MACE-MPA-0 (machine-learned potential) predicts that ordered Ge2.5Si0.5N4 in I-4, No. 82 (remark: without LO-TO splitting) has a highest phonon wavenumber at q = 0 (without LO–TO splitting) of 831 cm^-1.